crystal & functional & remark & result \\
\hline
a-Te₀.₆₆Ge₀.₂₂Se₀.₁₂ & r²SCAN with HSE06's shift & a learned potential made the glass; this method failed a lab check: Tauc gap, between like materials & calculated Tauc gap 0.666 eV \\
amorphous Si86Sc14 oxynitride with 12% N & a learned potential & - & mass density 2.484 g/cm³; total atom concentration 71.35 atoms/nm³; average cation coordination number 4.158 \\